Calculated properties

* antiperovskite Na₃TeH, Sb dopant on a Te site, 1/8 substitution: r2SCAN meta-GGA cell spin magnetic moment 1 μ_B
* Ta₂Si (ditantalum silicide) [No. 140], Sn dopant on a Si site, 1/8 substitution: r2SCAN+SOC substitutional energy 3.13 eV
* Cr-Pt-Cu compound CrPt₄Cu₃ [No. 12], Pd dopant on a Cu site (next to 4 Cr and 8 Pt), 1/12 substitution: DFT (PBEsol) substitutional energy 0.14 eV
* CdGeBr₄ [No. 12], 2D form, 2 layers thick: HSE12s computed band gap Eg 3.53 eV